r2SCAN+rVV10 with HSE06 band edges run on TlGeS2 (Pnma), Ge vacancy, site 4c at 0.41 0.25 0.04, in the growth that favours it most (remark: further charges may be stable) finished: formation energy with the Fermi level at midgap = 0.68 eV
r2SCAN with HSE06 band edges run on chalcopyrite CuAlSe2 (I-42d), native Cu interstitial finished: no-phonon line energy for hole trapping by the defect in charge state 0 = 1.96 eV, Franck-Condon shift dFC for capture of a hole by a center of charge 0 = 0.59 eV, emission maximum assuming radiative hole capture by a center of charge 0 = 1.37 eV, PL band width W(300 K) for hole capture by the 0 state = 0.42 eV
DFT-r2SCAN run on Sr5Si3 (I4/mcm), (101) surface, ending in half a plane of Sr over Sr and Si finished: electron work function = 2.54 eV
DFT-r2SCAN run on Ba2Ni5Ge4 (C2/m), (001) slab, terminated by Ba over Ge finished: surface energy per unit area = 0.52 J/m²
DFT-r2SCAN run on Ba2CaV2O8 (R-3m), (01-12) surface, ending in O over Ba, from the bulk band edges finished: CBM depth below vacuum = 2.47 eV
DFT-r2SCAN run on rutile SnO2 (P42/mnm), vacancy of O next to a vacancy of Sn (remark: v_O–v_Sn can rearrange into a lower defect) finished: metastable acceptor ionization energy (0/−1) = 0.63 eV
r2SCAN with HSE06 band edges run on HgCdO2 (C2/m), H interstitial defect (remark: The perfect crystal gains by a distortion that a defect or a carrier set off in another calculation, so it is probably unstable at 0 K, and these numbers are for the undistorted form) finished: ε(+1/0) − Ev = 1.86 eV, donor ionization energy (+1/0) = 0.07 eV
DFT-r2SCAN run on AgCu3F6 (C2/m), (201) surface, ending in 3 F over AgCu3 finished: surface energy per unit area = 0.22 J/m²
DFT-HSE06 run on Cu2Al2TeS3 (C2), F dopant on a Te site finished: ε(+1/−1) − Ev = 1.72 eV, Ec − ε(+1/−1) = 0.66 eV
DFT-HSE06 run on HfO2 (P21/c), F hopping between interstitial positions, monoclinic, 1- charge state finished: migration barrier in the (1 0 0) plane = 1.48 eV
DFT-r2SCAN run on HfMnSb2 (P-3m1), dilute Al solute (remark: it replaces Mn) finished: solution energy at the solubility limit = 0.54 eV, volume change = -0.5 Å³ per solute atom
r2SCAN with HSE06 band edges run on Cu2CdSiSeS3 (Cm), N on S's site, site 2a at 0.89 0 0.74, in the growth that favours it most (remark: further charges may be stable) finished: E_f(q = 0, EF = E_VBM) = 2.94 eV, E_f(q = -1, EF = E_VBM) = 3.64 eV
r2SCAN with HSE06 band edges run on TmAcWO6 (P312), Mg dopant on a Tm site, in the growth environment that most promotes this defect finished: E_f(q = +2, EF = E_VBM) = -0.04 eV, E_f(q = 0, EF = E_VBM) = 1.26 eV, E_f(q = -1, EF = E_VBM) = 2.50 eV
r2SCAN+rVV10 with HSE06 band edges run on PdGeSeS2 (C2/m), H interstitial defect, in the growth environment that most promotes this defect (remark: further charges may be stable) finished: formation energy with the Fermi level at midgap = 1.14 eV
DFT-r2SCAN run on PdIn (Pm-3m), dilute Mn solute (remark: it replaces In; with a chemical potential of -0.49 eV for the replaced atom) finished: enthalpy of dissolution of the solute from its elemental form = -0.47 eV
r2SCAN with HSE06 band edges run on Ag2BeGeS4 (I-4), Ge on Be's site, in the growth that favours it most (remark: further charges may be stable) finished: E_f(q = +2, EF = E_VBM) = -1.26 eV, E_f(q = +1, EF = E_VBM) = 0.06 eV, E_f(q = 0, EF = E_VBM) = 1.22 eV, E_f(q = -1, EF = E_VBM) = 3.84 eV, E_f(q = -2, EF = E_VBM) = 6.38 eV
DFT-HSE06 run on MgTa2O6 (Pbcn), H interstitial defect (remark: further charges may be stable) finished: ε(+1/−1) − Ev = 4.84 eV, Ec − ε(+1/−1) = 0.92 eV
DFT-r2SCAN run on Ta0.75Nb0.25 (Im-3m), random alloy finished: E_mix = -1.8 meV/atom, interaction parameter Ω = -0.010 eV per shared site, density ρ = 14.62 g/cm3, V/V_Vegard − 1 = 0.1 %
DFT-r2SCAN run on HgZn2S3 (Fdd2), (100) slab, terminated by S over HgZn2S, from the bulk band edges finished: CBM depth below vacuum = 4.64 eV
r2SCAN+rVV10 with HSE06 band edges run on KCuS (Pnma), K on Cu's site, in the growth that favours it most finished: E_f(q = +1, EF = E_VBM) = 0.53 eV, E_f(q = 0, EF = E_VBM) = 0.86 eV
DFT-HSE06 run on Cd4BeTe5 (I-4), (132) surface, ending in Te over Cd4BeTe3, from the bulk band edges finished: CBM depth below vacuum = 3.76 eV
r2SCAN+U run on CaTi4O8 (P-1), neutral O monovacancy, O-rich chemical potentials, position 2i, (x, y, z) = (0.32, 0.19, 0.31) finished: defect formation enthalpy ΔHf = 6.12 eV
DFT-r2SCAN run on Y0.5La1.5BiO2 (I4/mmm), random alloy finished: E_mix = 3.0 meV/atom, interaction parameter Ω = 0.040 eV per shared site, density ρ = 7.13 g/cm3, V/V_Vegard − 1 = 1.0 %
r2SCAN with HSE06 band edges run on Al4SnO7 (Pmn21), F dopant on an O site, on the 4b lattice site at 0.15, 0.2, 0.66 finished: no-phonon line energy for hole trapping by the defect in charge state 0 = 3.68 eV, Franck-Condon shift dFC for capture of a hole by a center of charge 0 = 1.60 eV, average phonon energy for hole capture in charge state 0 = 46 meV, lower-bound estimate of the Huang–Rhys parameter S for hole trapping in charge state 0 = 35.2, ΔEb (classical, nonradiative hole capture, q = 0) = 0.68 eV, emission maximum assuming radiative hole capture by a center of charge 0 = 2.08 eV